Computed values

orthorhombic LaIrB (Cmce) by DFT (r2SCAN) → density 9.92 g/cm³, energy above competing phases 25 meV/atom, cohesive energy 6.50 eV/atom, states at Fermi level 0.45 per eV per atom
NaAl(CN2)2 (Pnma) by r²SCAN+rVV10 → density 1.99 g/cm³, energy above competing phases 84 meV/atom, cohesive energy 5.51 eV/atom
LiPrTe (I4/mmm) by r²SCAN+rVV10 → density 5.91 g/cm³, energy above competing phases -31 meV/atom, states at Fermi level 0.39 per eV per atom
orthorhombic Mo4C15O4N3Cl8 (Amm2) by r²SCAN+rVV10 → density 3.34 g/cm³, energy above competing phases 99 meV/atom, cohesive energy 5.81 eV/atom, states at Fermi level 0.24 per eV per atom
trigonal Te3Se (P3121) by r²SCAN+rVV10 → density 5.95 g/cm³, energy above competing phases 5 meV/atom, cohesive energy 2.56 eV/atom
tetragonal MgAs2 (P41212) by r²SCAN+rVV10 → density 3.63 g/cm³, energy above competing phases 92 meV/atom, cohesive energy 3.02 eV/atom
tetragonal TcGa2Sn (P-421m) by r²SCAN+rVV10 → density 7.60 g/cm³, energy above competing phases -5 meV/atom, cohesive energy 4.26 eV/atom
beta-lutetium orthoborate by DFT (r2SCAN) → density 6.89 g/cm³, energy above competing phases 13 meV/atom, cohesive energy 7.13 eV/atom; vs observed: LuBO3 (phase not stated): density 6.9 g/cm³
AlCl3 (I4132) by DFT (r2SCAN) → density 1.93 g/cm³, energy above competing phases 21 meV/atom, cohesive energy 3.63 eV/atom; vs observed: AlCl3 (C2/m): cohesive energy 333.6 kcal/mol; AlCl3 (hexagonal): density 2.44 g/cm³ (298 K, fused solid)
hexagonal MgHfO2 (P63/mmc) by DFT (PBEsol) → density 9.29 g/cm³, energy above competing phases 165 meV/atom
Li5NbO5 (C2/m) by DFT (r2SCAN) → density 3.24 g/cm³, energy above competing phases 10 meV/atom, cohesive energy 5.03 eV/atom
trigonal CsSb3O8 (P-3m1) by DFT (r2SCAN) → density 4.64 g/cm³, energy above competing phases 116 meV/atom, cohesive energy 4.04 eV/atom